Computed values

Q: What does DFT-PBEsol give for a (100)-oriented AgCd2AlSe4 surface in I-42m (thickness t = 15.0 Å)?
A: The IP is 5.94 eV.